Simulation summary

initially clean monoclinic ZrO2(-111) with 3.0 O per nm² each replaced by 2 F, simulation cell with a 1.33 nm² cross-section parallel to the surface by HSE06//r2SCAN+rVV10 → vacuum-level shift ΔE_vac from the unmodified surface, with the slab-interior potential as reference 0.59 eV